DFT results

hybrid DFT (HSE06) predicts that ordered Mg0.25Hg0.25Zn0.5Te in Amm2 ((010) biaxial strain, ε = -2%) has a calculated minimum direct band gap of 1.382 eV, an E_strained − E_unstrained of 6.499 meV per atom and a mean in-plane normal stress in the tension-positive convention of -1.613 GPa.
DFT (PBEsol) gives Co4 Cu1 Se8 in F-43m ([001] axis strained by +2.4%, remaining dimensions unchanged) a calculated electronic band gap of 0.0 eV.
TASK predicts that a sheet of Mo2 S6 W1 (under an in-plane biaxial strain of +4.5%) has an EA of 4.9 eV.
MS0 predicts that Ba2 Ir1 O6 Pt1 in Fm-3m has a cell volume per atom of 13 Å³ per atom.